Computed values

1. Cs₂Co₃S₄ (cesium cobalt sulfide) (space group C2/m), rubidium replacing cesium, substituted fraction x = 1/8: r2SCAN calculated energy gap between occupied and unoccupied states 0.197 eV
2. Au-Cu-In compound AuCuIn, (001) film, film thickness ~14 Å, plane indexed on the ordered lattice, Sn replacing the outermost In atoms: PBEsol (remark: doubtful) density of states within about 0.2 eV of the Fermi energy 0.384 states/eV per atom
3. Ba₂In₂O₅ (barium indium oxide) (space group C2/m): PBEsol θD from the mean sound velocity 312.9 K
4. ZrTiPt₂Si₂ (zirconium titanium platinum silicide) (space group R3m): PBEsol (remark: without LO-TO splitting) highest optical phonon frequency at Γ 332 cm-1
5. SnPt₂SSe₅ (space group P3m1), neutral platinum vacancy defect (next to 3 S and 3 Se), 36-atom supercell, referenced to the pure elements: LDA (remark: doubtful: it includes the strain energy of another functional's geometry) defect formation enthalpy ΔHf 3.81 eV
6. SrAuSbTe₃ (space group P2₁/m), (0 1 0) face, 4.4 Å thick film: r2SCAN ionization potential (IP) 5.01 eV
7. ScIn4N5, (100) film, about 7 Å thick ({310} on the underlying cubic axes), with Ga for the outermost In: PBEsol workfunction 5.05 eV
8. Sn₂Ge₃SeTe₄ (space group R3m): MACE-MPA-0 (machine-learned potential) (remark: without LO-TO splitting) highest optical phonon frequency at Γ 172 cm-1
9. WCo2Al (space group P4/mmm), (110) surface, 3.8 Å film: PBEsol workfunction 4.65 eV
10. Be₂H₃BO₅ (space group P1), neutral oxygen vacancy defect (site 2 of 5), 33-atom supercell, referenced to the pure elements: SevenNet-l3i5+D3(BJ) (machine-learned potential) defect formation enthalpy ΔHf 7.00 eV
11. GeSi₆C₆Sn (space group Cm): BEEF-vdW density of states within about 0.4 eV of the Fermi energy 0.076 states/eV per atom
12. HfNb₄N₅ (hafnium niobium nitride) (space group I4/m), (1 0 0) face, 10.5 Å thick film: HSE06 workfunction 3.13 eV
13. Mg-Sc-Cu-Zn compound MgScCuZn (space group F-43m): SOGGA density of states within about 0.4 eV of the Fermi energy 0.510 states/eV per atom
14. PdCo₂Ge₂ (palladium cobalt germanide) (space group P4/mbm), (1 0 0) face, 13.6 Å thick film: PBEsol density of states within about 0.2 eV of the Fermi energy 0.692 states/eV per atom, spin polarisation near the Fermi level -9.37 %, highest spin moment of any atom 0.990 Bohr magnetons
15. Ta-Nb-W compound Ta₄NbW (space group P4/mmm), (1 1 0) face, 6.9 Å thick film: LDA workfunction 4.94 eV
16. MnPd14Ga (space group P4/mmm), Zn substituting for Pd (site 2 of 5), 1 in 28: r2SCAN density of states within about 0.4 eV of the Fermi energy 0.937 states/eV per atom, spin polarisation near the Fermi level -11.58 %, highest spin moment of any atom 4.134 Bohr magnetons